Simulation summary

1. amorphous Al2O3 with 7.2 F per nm², C atom (bonded to 3 H, and to Al of the surface) of intact adsorbed AlMe3, coverage 0.90 per nm²: PBEsol ΔSCF on r²SCAN+rVV10 geometries (remark: not checked against measurements; one small patch, and a learned potential made the glass; the surface is metastable, as it has a lower form; partly dissociated, with a bond stretched by over 18%; at best metastable, as a reacted form is lower; a bond of the surface opens) C 1s photoelectron binding-energy shift ΔEb, taking C bonded to 3 H and Al in gaseous (CH3)3Al as zero 1.02 eV
2. wurtzite ZnO with Cd on 4.17% of the cation sites, stress-free, one quasi-random Zn46Cd2O48 cell: r²SCAN+rVV10 (remark: not checked against measurements) static dielectric tensor component ε11 = ε22 at constant strain (3 ∥ c) 8.88, static dielectric constant along c at fixed strain 9.69
3. GaAs, O incorporated on the As sublattice, charge state 0, 1 unpaired spin, O displaced from the lattice site, defect density 1e20 cm⁻³: PBEsol (partly with r²SCAN force constants) + T-matrix and Boltzmann transport (remark: the same calculation in r2SCAN missed its lab check; leaves out scattering by the defect's spin or reorientation; rough, as it relaxed to another structure than r2SCAN's; that move may be an artifact of one k-point) κph at 300 K for a 20 nm phonon-boundary scattering length 4.95 W/mK, κph at 300 K for a 100 nm phonon-boundary scattering length 9.59 W/mK, κph at 300 K for a 1000 nm phonon-boundary scattering length 16.6 W/mK
4. cyclo[CH(SiCl)CHCHCHCH]* -> (Cp)* + SiCl* on Si-terminated CoSi2(111): optB88-vdW//rev-vdW-DF2 (remark: not checked against measurements) reaction energy for separately adsorbed reactants and products 0.23 eV
5. bare silicon (001) surface with a 2×1 reconstruction, band of the Ge-H stretch of GeH bonded to Ge and two Si (one mode per cell) at the reacting site after the step PH3(g) → PH2* + H* (at the two atoms of one dimer (bare Ge and bare Ge)), 2.4 nm² per periodic cell: DFT-PBEsol (remark: the product may have lower forms) average bond length for the stretching mode 1.546 Å
6. one Pd atom on free-standing monolayer 1H-MoTe2 with one Mo vacancy: r²SCAN+rVV10 (remark: not checked against measurements; leaving the opening costs more) energy barrier for passing through the monolayer from its lowest-energy site 2.74 eV
7. isolated system of two neutral magnesium atoms, lowest-energy state found, with respect to the isolated atoms: scalar-relativistic Hartree-Fock (remark: not checked against measurements) interaction energy ΔE_int at 0.8 Å 99.17 eV, interaction energy ΔE_int at 0.9 Å 62.35 eV, interaction energy ΔE_int at 1 Å 41.22 eV, interaction energy ΔE_int at 1.1 Å 28.75 eV, interaction energy ΔE_int at 1.2 Å 21.10 eV, interaction energy ΔE_int at 1.3 Å 16.16 eV
8. AlCu (C2/m), Cu on the Al site, Al(4i) site with dNN = 2.43 Å (to Cu), cell angle β = 125°: PBEsol + dilute-defect thermodynamics (remark: not checked against measurements) effective E_f of the defect in stoichiometric material at low T 0.77 eV
9. gaseous ZnEt2(NCMe), name: (acetonitrile)diethylzinc: ωB97M-V//ωB97X-D3(BJ) (remark: not checked against measurements) vertical ionization energy 7.89 eV, ionization energy (adiabatic) 7.04 eV
10. the reaction Ru(Cp)* → Ru(cyclo[CCHCHCHCH])* + H* on Al-terminated RuAl(100): rev-vdW-DF2 (remark: this method puts whole depositions too far uphill) reaction energy for separately adsorbed reactants and products 1.01 eV
11. Fe(CO)3(OH2) → Fe(CO)3 + H2O (gas phase): PBE0-D3(BJ)//ωB97X-D3(BJ) (remark: not checked against measurements) energy required to break the bond at T = 0 K 0.75 eV
12. uptake of one C2H8O7P2 molecule by [Sn(OH)4(H2O)2](aq) to produce [Sn(C2H6O7P2)(OH)2(H2O)2](aq) with loss of 2 H2O, ligand, in any protonation state: 1-hydroxyethane-1,1-diphosphonate: ωB97M-V/SMD//B3LYP-D4 with no outer waters (remark: not checked against measurements, and ωB97M-V/SMD's mean absolute error on binding constants is 8.1 log units) log_10 K (25 °C) 15.1, ΔG°_rxn(25 °C) -86.1 kJ/mol
13. Ru(0001)-(2×2) with 0.25 ML of O in hcp sites, O atom (bonded to C, and to Ru of the surface; one of 3 alike) of intact adsorbed W(CO)6, surface coverage 0.99 nm⁻²: r²SCAN+rVV10 (remark: at best metastable, as a reacted form is lower) r(O-C) 1.24 Å, distance from adsorbate O to the bonded surface Ru atom 2.11 Å, z coordinate relative to the highest non-hydrogen atom of the slab without adsorbate 0.9 Å
14. the reaction Mo((CH3)3CN)2Cl* → Mo((CH3)3CN)Cl* + (CH3)3CN* on Mo(110): r²SCAN+rVV10//rev-vdW-DF2 (remark: the same calculation in rev-vdW-DF2 missed its lab check; the saddle has no imaginary mode on a rigid slab) forward barrier Ea,fwd, referenced to the adsorbed reactant 0.13 eV
15. second transition state in the aqueous cleavage of the Si-O bond of SiH2(OSiH3)-OSiH3 (a cluster model of hydrogen silsesquioxane) by HF2⁻, 3 further explicit waters, etchant at 1 mol/L, associative path; at this point: Si-O breaks and H transfer: ωB97M-V/SMD//B3LYP-D4 Si-O Wiberg bond order (bond to the leaving group) 0.38, q_IAO(central Si) 1.37 e, IAO partial charge of the leaving oxygen atom -0.92 e
16. pristine Cu(111), tetrakis(dimethylamido)hafnium adsorbed on a full inhibitor layer of pivalic acid (bound by tBuCOOH → C5H9O2* + ½ H2; 3.4 per nm²), less one molecule per cell,, in-plane cell area 1.48 nm²: rev-vdW-DF2//r²SCAN+rVV10 (remark: not checked against measurements; the inhibitors move aside, over an unknown barrier) adsorption energy of the intact molecule, negative when bound -0.92 eV